Computed values

formula & space group & case & theory & result \\
\hline
Br₉RbTi₂ & P2/c & Nb_Ti & r2SCAN+rVV10 with HSE06 band edges & PL band width W(300 K) for hole capture by the 0 state 0.38 eV \\
spinel Er₂MgSe₄ & - & Seᵢ & r2SCAN+rVV10 with HSE06 band edges & luminescence band width at room temperature for capture of an electron by the defect with charge +1 0.34 eV \\